Simulation summary

ωB97M-V//ωB97X-D3(BJ) gives gaseous OPh (name: phenoxyl radical) an adiabatic IE of 8.56 eV and an adiabatic EA of 2.20 eV.
r2SCAN-D4//ωB97X-D3(BJ) gives the gas-phase dissociation BBr3(thf) → BBr2(thf) + Br (thf: tetrahydrofuran) (remark: not checked against measurements) a bond dissociation energy at 0 K of 3.98 eV.
r2SCAN+rVV10 predicts that tetrakis(dimethylamido)hafnium adsorbed on a full inhibitor layer of 1,2,4-triazole (bound by triazole + OH* → C2H2N3* + H2O; 3.4 per nm²), less one molecule per cell, on amorphous SiO2 with 4.1 OH per 100 Å² of surface (1.45 nm² supercell) (remark: not checked against measurements; one patch of a glass that a learned potential made; the slab has a lower form) has an energy change on adsorption of the intact molecule (negative if bound) of -1.20 eV.
DFT-PBEsol gives an NbOI2-type monolayer of NbOCl2 (at -4% biaxial strain, relaxed from a polar start) (remark: not checked against measurements; it has no polar well) a valence-band maximum (VBM) vs. vacuum above the slab of -5.884 eV and a CB edge position vs. top vacuum level of -5.290 eV.
transition-state theory on rev-vdW-DF2//r2SCAN+rVV10 predicts that the reaction SiMe2(NMe2)2 → SiMe2(NMe2)* + NMe2* (SiMe2(NMe2)2 = bis(dimethylamino)dimethylsilane) on amorphous WO3 with 4.1 OH per nm² (a model of tungsten's native oxide) (1.46 nm² cell, gas at 10 Pa) (remark: this method missed its lab check on sticking probabilities; one patch of a glass that a learned potential made; with estimated vibrations) has a log10(k/s⁻¹) from the adsorbed state at 250 °C of 7.1.
rev-vdW-DF2 on r2SCAN+rVV10 geometries predicts that the reaction Si-N + NH3 → Si-NH2 + H-N of one molecule with one Si-N bond in silicon-rich amorphous SiN:H containing 13 at.% hydrogen (modeled as Si52N56H16) (arithmetic mean across 3 typical bonds) (remark: barely checked against measurements; the glass is a bond-switching model; probably about 0.2 eV too low, to judge by coupled cluster on molecules; many such bonds gave no path; at some sites the attacked bond doesn't fully break; at some sites it includes a lasting rearrangement of the glass; at some sites a higher saddle may lie on the way) has a TS energy (relative to the isolated molecule and bare glass) of 2.51 eV.
PBE0-D3(BJ)//ωB97X-D3(BJ) predicts that the gas-phase dissociation CoO(OH)2 → CoO(OH) + OH (remark: not checked against measurements; the double hybrid and the other functionals disagree) has a bond dissociation energy at 0 K of 2.14 eV.
ωB97X-D3(BJ) predicts that gaseous PBr2 (name: phosphorus dibromide) has an E_ZPE of 0.062 eV.